First-principles data

WC predicts that monoclinic CoZr2Si2 [C2/m, monoclinic] (remark: doubtful: it includes the strain energy of another functional's geometry) has a ΔEf of -0.97 eV per atom. HSE06 hybrid DFT predicts that a (001)-oriented surface of monoclinic Mg2GeSi2O8 [C2/m, monoclinic] (thickness t = 7.6 Å) has a conduction band minimum below the vacuum level of 3.92 eV. HSE06 hybrid DFT gives Te substituting for S (next to 2 Cd and 2 Hg) in Cd2HgZnS4 [P-4m2] (1 in 16) a computed width of the largest electronic gap close to EF of 1.395 eV and a computed gap between the highest occupied and lowest unoccupied levels of 1.395 eV. DFT (PBEsol) gives a (11-20)-oriented surface of trigonal ZnCd2SSe2 [P3m1, trigonal] (thickness t = 6.2 Å) a specific surface energy of 0.40 J m⁻².